Calculated properties

Within r2SCAN+rVV10, Sc₂OsAl (space group P4/mmm) is found to have a formation energy from the elements of -0.55 eV per atom.